Si0.5Ge0.5(100)(2×1) surface with one hydrogen atom bonded to each end of every dimer, surface Si atom (bonded to H, Si and Ge, and to Cl of the adsorbate; level with the adsorbate-free surface's top heavy atom) beside reacted GeCl4 (split into Cl3Ge (on Ge) and Cl (on Si)), adsorbate coverage of 0.82 per nm² by r²SCAN+rVV10 (remark: one random arrangement of the alloy; other products may be lower) -> bond length d(Si-H) 1.49 angstrom, r(Si-Si) 2.34 angstrom, bond length d(Si-Ge) 2.40 angstrom, Si(surface)-Cl(adsorbate) bond distance 2.07 angstrom
Rh2Si (Pnma), (102) surface, outer planes as cut: Rh/Rh/Si/Si at depths of 0.0/0.5/0.7/0.9 Å, axes: 5.5 × 3.9 × 7.4 Å by optB88-vdW//rev-vdW-DF2 (remark: not checked against measurements) -> surface formation energy (at mid-range chemical potentials) 2.05 J/m2
nitrogen incorporated interstitially at a Σ = 5 symmetric tilt boundary ((310) boundary plane, [001] rotation axis) in RuAl with the CsCl structure, solute coverage of 1.18 nm⁻² by r²SCAN -> closest N-Al approach 1.80 angstrom, closest N-Ru approach 2.11 angstrom, Bader partial charge on the N solute -2.10 e, normal expansion relative to the clean grain boundary 0.07 angstrom
monoclinic HfO2(001) film on an amorphous SiO2 substrate, Si atom (bonded to 1 H at 1.44 Å and 3 O at 1.60 to 1.65 Å; bonded to the added H; 3.1 Å into the amorphous SiO2 from the interface) at interstitial H (charge -1; 2.3 Å into the amorphous SiO2 from the interface) in a stack by PBEsol ΔSCF on HSE06 geometries (remark: atoms' shifts narrowly missed their lab check; one small model of the interface; includes a wider rearrangement of the stack; atoms move off their sites; the frozen core made Si's shifts 12% too large in test molecules) -> Si 2p core-level shift (CLS) referenced to the same atom in the defect-free cell -1.12 eV, initial-state term of ΔEB(Si 2p) relative to the same atom in the defect-free model -1.06 eV, final-state contribution to the Si 2p core-level shift relative to the same atom without the defect -0.06 eV
monoclinic HfO2 (P21/c), Ru on Hf's site, net spin 2 μB at charge +2 and 3 μB at charge +1 by HSE06 (remark: a lower electronic state was found; from an extrapolated curve; such values missed their lab check) -> E_rel (q = +2, from the q = +1 geometry) 1.20 eV, Huang-Rhys parameter for charge state +2, from the relaxed geometry of charge state +1 32
antipolar Pbca phase of Hf0.25Zr0.75O2 with uncompensated oxygen vacancies at 4.69% of the oxygen sites, fully relaxed, single Zr24Hf8O61 SQS by LDA (remark: not checked against measurements) -> relative energy with respect to the ferroelectric Pca2_1 phase -18.5 meV per formula unit
AlN(0001), with NH2 on three in four of the top Al atoms and NH3 on the rest, carrying the product of Mo(CO)6 → Mo(CO)5* + CO, H2 adsorbed, 1.00 nm² supercell by transition-state theory on HSE06-D3(BJ)//r²SCAN+rVV10 (remark: not checked against measurements; the polar slab has an unscreened field) -> log10 k_des (k_des in s⁻¹) for desorption of the intact molecule at 150 °C 11.9, log10 k_des (k_des in s⁻¹) for desorption of the intact molecule at 250 °C 11.9, log10 k_des (k_des in s⁻¹) for desorption of the intact molecule at 350 °C 11.9, log10 k_des (k_des in s⁻¹) for desorption of the intact molecule at 450 °C 11.8
gaseous BClBr⁺, singlet, cation of: bromochloroboron by ωB97X-D3(BJ) -> harmonic frequency ω_1 (of 4 modes, lowest first) 308 cm⁻¹, harmonic frequency ω_2 (of 4 modes, lowest first) 309 cm⁻¹, harmonic frequency ω_3 (of 4 modes, lowest first) 450 cm⁻¹, harmonic frequency ω_4 (of 4 modes, lowest first) 1395 cm⁻¹
a-Al2O3 with a surface OH coverage of 7.2 per nm², reaction O-H* + Ru(EtCp)(dmpd) → O-Ru(dmpd)* + EtCpH (Ru(EtCp)(dmpd) = (2,4-dimethylpentadienyl)(ethylcyclopentadienyl)ruthenium), 1.11 nm² supercell by r²SCAN+rVV10 (remark: not checked against measurements; one patch of a glass that a learned potential made; the slab has a lower form) -> reaction energy before product desorption, relative to the separated reactants 0.23 eV, E(separated products) − E(separated reactants) 1.53 eV, energy required to desorb the gaseous product 1.31 eV
β-Si3N4(0001) surface with 6.0 NH2 and 6.0 NH groups per nm², surface Si atom (bonded to 4 N; 1.4 Å below the surface's top heavy atom; one of 9 alike) by r²SCAN ΔSCF on r²SCAN+rVV10 geometries (remark: its lab check passed, but had no case like this) -> Si 2p3/2 binding energy (referenced to the vacuum level, calibrated to one measured line) 104.83 eV, Si 2p3/2 chemical shift referenced to the substrate's own Si 2p3/2 line 0.16 eV, initial-state contribution to the substrate-referenced silicon 2p3/2 binding-energy shift -0.10 eV, final-state contribution to the Si 2p3/2 core-level shift relative to the substrate peak 0.26 eV
asymmetric Σ11 CSL [1-10] tilt boundary joining the (554) and (-1-18) planes of two fcc copper grains by RPBE (remark: not checked against measurements; may depend on the cell's size) -> interfacial work of separation 1.98 J/m2
dried amorphous SiO2, with strained, exposed Si and 1.4 free OH per nm², C atom (in CH3; bonded to 3 H, and to Si of the surface) of reacted GaMe3 (split into C2H6Ga (on O) and CH3 (on Si)), coverage 0.69 per nm² by r²SCAN ΔSCF on r²SCAN+rVV10 geometries (remark: its lab check passed, but had no case like this; one small patch, and a learned potential made the glass; the surface is metastable, as it has a lower form; other products may be lower) -> C 1s core ionization energy (relative to the vacuum level of the surface with no adsorbate, calibrated using one experimental peak) 290.27 eV
interstitial nitrogen just below the ruthenium (0001) surface, nitrogen overlayer of 5.2 atoms/nm² (3 per cell), most loosely bound atom at its most stable interstitial site 2.15–4.3 Å deep, others left adsorbed by BEEF-vdW on rescaled rev-vdW-DF2 geometries (remark: the same calculation in rev-vdW-DF2 missed its lab check on pure metals) -> energy relative to the adsorbed state N* 2.22 eV
InGaZnO4 (P2/m), Fe on Ga's site, Ga and Zn ordered in rows, charge 0, spin 5/2, about Cs symmetry, nucleus: O with 1 Ga at 1.87 Å, 2 Zn at 1.98 Å and 1 Fe at 2.17 Å, 2.17 Å from the atom with the most spin by HSE06 (remark: the sign means little, as η is near 1) -> quadrupolar coupling constant χ of oxygen-17 -2.59 MHz, asymmetry parameter η 0.91
gaseous (SiMe2OMe)2O, name: 1,3-dimethoxytetramethyldisiloxane by ωB97M-V//ωB97X-D3(BJ) (remark: not checked against measurements) -> first adiabatic ionization energy (cation relaxes to a rearranged structure) 8.53 eV
a shorted capacitor of tetragonal (P4mm) BaTiO3 (001) between Pt(001) electrodes, 25 cation planes thick, ending in TiO2, fcc Pt strained to fit the film, abrupt single-domain model, planes counted from the interface that the polarization points away from by r²SCAN+rVV10 (remark: not checked against measurements) -> average cation Bader charge in cation layer 1 2.18 e, average cation Bader charge in cation layer 2 1.57 e, average cation Bader charge in cation layer 3 2.29 e, average cation Bader charge in cation layer 4 1.56 e, average cation Bader charge in cation layer 5 2.29 e, average cation Bader charge in cation layer 6 1.56 e
polar Pca2₁ phase of Hf0.5Zr0.5O2 with 6.25 cat.% Y and 6.25 cat.% Ta, fully relaxed, single Hf14Zr14Y2Ta2O64 SQS by r²SCAN (remark: not checked against measurements) -> average high-frequency dielectric constant ε∞ 4.88
Ga2O3 in the amorphous phase, Ga atom (bonded to 4 O at 1.82 to 2.00 Å), defect-free, melt-quenched sample 4 by r²SCAN with semicore states (remark: such values missed their lab check; a learned potential made the glass) -> ⁷¹Ga quadrupolar coupling constant C_Q 27.7 MHz
Ti2AlC (P63/mmc), Ag migration by the vacancy mechanism, on Al's site, paired with a vacancy of Al by RPBE on r²SCAN geometries (remark: the same calculation in r2SCAN missed its lab check; diffusion in real samples may be far faster) -> activation energy of diffusion with equilibrium vacancies, referenced to bulk Al 3.45 eV
O vacancy that has trapped two H in amorphous In–Ga–Zn oxide of composition In:Ga:Zn = 5:1:6, no. of sampled sites that can trap electrons: 7, Fermi level position: CBM by r²SCAN (remark: a learned potential made the glass; not checked against measurements) -> proportion of sites with a stable charge of +2 100 %
Sc-substituted polar orthorhombic Hf0.5Zr0.5O2 with Sc on 6.25% of cation sites and 1.56% of the O sites vacant to compensate it, (111) thin film, +1% epitaxial strain, one Hf15Zr15Sc2O63 SQS supercell, lowest unconstrained path found for ferroelectric switching of 32 f.u. by LDA (remark: not checked against measurements) -> energy barrier for polarization reversal 37.2 meV per formula unit
amorphous indium gallium zinc oxide (In:Ga:Zn = 4:1:1 in atomic ratio) with interstitial fluorine, site of a threefold-coordinated fluoride anion at charge -1, F bound to In at 2.16 and 2.27 Å and Zn at 2.41 Å, EF at the bottom of the conduction band, ½F2 reference by HSE06 (relaxed in HSE06) (remark: a learned potential made the glass; not checked against measurements; one site in one model) -> formation energy in charge state -1 -3.18 eV
TiI4 on Al-terminated γ-TiAl(110) by optB88-vdW//rev-vdW-DF2 (remark: the same calculation in rev-vdW-DF2 missed its lab check on binding energies; an adsorbed state has a lower form, perhaps behind a barrier) -> Gibbs adsorption energy within the harmonic approximation at 200 °C and 10 Pa 0.20 eV, Gibbs adsorption energy within the harmonic approximation at 300 °C and 10 Pa 0.46 eV, Gibbs adsorption energy within the harmonic approximation at 400 °C and 10 Pa 0.71 eV
beryllium-doped GaAs (F-43m) with a dopant concentration of 3.4×10²⁰ atoms/cm³ (1.56% of the gallium replaced), neutral dopants in a periodic supercell, undoped r2SCAN lattice parameters, without SOC by r²SCAN (remark: not checked against measurements) -> EV − EF 0.141 eV, CBM position above EF 1.078 eV
monoclinic (P21/c) Hf0.5Zr0.5O2, clamped to the polar phase's (011) plane at -1% biaxial strain, in its own lowest orientation, one quasi-random Hf16Zr16O64 cell by LDA (remark: not checked against measurements) -> average clamped static dielectric constant 21.2, static permittivity normal to the film (at fixed strain, with its long axis at about 45° to the film's normal, its twofold axis in the film's plane and the normal within its acute angle) 18.7, average high-frequency dielectric constant ε∞ 5.13, lowest principal static dielectric constant at constant strain 16.2, ε2^S (static, ε1^S ≤ ε2^S ≤ ε3^S, principal values) 22.0, largest principal static relative permittivity ε^S 25.6
dissociation of adsorbed SiI3CH3 into SiI2CH3* and I* on Si-terminated TaSi2(10-12) by optB88-vdW//rev-vdW-DF2 (remark: the same calculation in rev-vdW-DF2 missed its lab check) -> energy barrier for the surface reaction from the adsorbed initial state 0.31 eV, saddle-point energy with respect to the gaseous reactant -0.42 eV
antiparallel bilayer of SnS2 on ZrS2 with its upper layer shifted 7/12 of the cell's long diagonal from AbC CbA stacking, sites lettered from the bottom, anions in capitals, strained to a common lattice, AbC AcB is at 1/3 by r²SCAN+rVV10 (remark: not checked against measurements) -> stacking energy with respect to AbC AcB 17.44 meV per unit cell, interlayer distance between facing atomic planes 3.150 angstrom, potential step ΔV (upper minus lower vacuum) -5.4 mV
the gas-phase dissociative electron attachment e⁻ + IrCl(OH) → Ir(OH) + Cl⁻ by PBE0-D3(BJ)//ωB97X-D3(BJ) (remark: not checked against measurements) -> thermodynamic threshold energy at 0 K 0.55 eV
Si, Au–F complex (Au_Si–F_i), charge 0, spin 1, about Cs symmetry, nucleus: F with 1 Si at 1.62 Å, part of the defect, 3.01 Å from the atom with the most spin by r²SCAN on HSE06 geometries (remark: the ground state is unsure; in a test radical the isotropic part was over 25% off the all-electron value) -> isotropic ¹⁹F hyperfine coupling constant 0.75 MHz, anisotropic ¹⁹F hyperfine constant b (A∥ = a + 2b) -1.57 MHz
bare C54-TiSi2(001), dicarbonyl(cyclopentadienyl)(ethyl)ruthenium adsorbed, 1.57 nm² cell by RPBE//r²SCAN+rVV10 (remark: not checked against measurements; includes a rearrangement of the surface; the adsorbed molecule has a nearly broken bond; the slab has a lower form) -> molecular E_ads, negative for exothermic adsorption 0.10 eV
Al2Au (Fm-3m), glide by [100] on the (001) slip plane, interlayer distance across the slip plane: 1.50 Å by RPBE on r²SCAN geometries (remark: not checked against measurements) -> unstable stacking fault energy γ_usf with relaxation only normal to the slip plane 1182 mJ/m²
gaseous c-C4H3F5, name: 1,1,2,2,3-pentafluorocyclobutane by ωB97M-V//ωB97X-D3(BJ) (remark: the ion is at best metastable) -> relative carbon 2p contribution to the extra electron's molecular orbital (MO) in the highly stretched anion 58 %, relative fluorine 2p contribution to the extra electron's molecular orbital (MO) in the highly stretched anion 28 %, relative hydrogen 1s contribution to the extra electron's molecular orbital (MO) in the highly stretched anion 8 %, root-mean-square radius of the extra electron's orbital in the much stretched anion 1.7 Å